Within ωB97X-D3(BJ), the saddle point for the gas-phase SiBr4 + (CH3)2NNH2 → SiBr3NHN(CH3)2 + HBr protonolysis reaction (reaction path with spin multiplicity 1) is found to have a d(Si–Br) of the breaking bond of 3.06 Å, a MBO(Si–Br) for the breaking bond of 0.32, a d(H–N) of the breaking bond of 1.07 Å, a MBO(H–N) for the breaking bond of 0.76, a Si-N distance (forming bond) of 1.85 Å and a MBO of the forming Si–N bond of 0.94.
Within ωB97X-D3(BJ), the reactant complex of the gas-phase ligand exchange WBr5 + SiH2I2 → WBr4I + SiH2BrI (doublet) is found to have a distance between the Si and Br atoms that become bonded in the reaction of 3.32 Å and a MBO of the Si–Br bond that forms in the reaction of 0.07.
the transition state for the gas-phase ligand-exchange reaction TaHBr4 + SiH4 → TaH2Br3 + SiH3Br (reaction path with spin multiplicity 1) was studied in ωB97X-D3(BJ), where its Si-Br distance (forming bond) equals 2.47 Å and its MBO of the forming Si–Br bond equals 0.67.